r2SCAN+rVV10 gives the etch step (*Ge)2(*GeH)GeH + H2O(g) → (*Ge)2GeH(OH) + *GeH2 (H2O breaking the Ge-Ge dimer bond) on Ge(100)-(2×1), with one H on each dimer atom (1.28 nm² cell) a ZPE(TS) − ZPE(adsorbed reactant) of 0.00 eV and a zero-point contribution to the adsorption energy of the reactant of 0.04 eV.
r2SCAN+rVV10 gives the etch step (*Si)Si(OH)3 + H(g) → *Si• + SiH(OH)3(g) (H• breaking the last Si-Si back bond) on hydrogen-terminated silicon (111) with one Si-H bond per top-layer atom (in-plane cell area of 1.15 nm²) (remark: a state is metallic, and so sensitive to the k-mesh) a ZPE(TS) − ZPE(adsorbed reactant) of 0.12 eV and a zero-point vibrational energy (ZPVE) contribution to the transition state energy relative to isolated reactants of 0.14 eV.